BaSr2Hf3O9 [P-3m1]
functional: PBEsol
volume: 14.1 Å³ per atom